{"compound": "reaction of adsorbed ZnI with adsorbed H to form adsorbed Zn and adsorbed HI on Cu(111)", "method": "r2SCAN+rVV10//rev-vdW-DF2", "remark": "the same calculation in rev-vdW-DF2 missed its lab check; a lower minimum lies just before the saddle; only an estimate, as no saddle converged", "energy barrier measured from the isolated adsorbed reactants [eV]": 1.77}
{"compound": "surface reaction CHCHCHCHCCC* + O* ⟶ CCHCHCHCCC* + OH* on the Mo(110) slab", "method": "RPBE//rev-vdW-DF2", "energy barrier measured from the isolated adsorbed reactants [eV]": 1.41}
{"compound": "the reaction Ru(OH)* + H* → Ru* + H2O* on Ru(10-11)", "method": "optB88-vdW//rev-vdW-DF2", "remark": "the same calculation in rev-vdW-DF2 missed its lab check; the saddle is only one stage's, and another may be higher; DFT didn't follow the whole path", "energy barrier measured from the isolated adsorbed reactants [eV]": 1.41}
{"compound": "*MoF2 + *H → *MoF + *HF on MoSi2(10-11) (hexagonal, Si-terminated)", "method": "r2SCAN+rVV10//rev-vdW-DF2", "remark": "the same calculation in rev-vdW-DF2 missed its lab check; the saddle is only one stage's, and another may be higher; DFT didn't follow the whole path", "energy barrier measured from the isolated adsorbed reactants [eV]": 1.34}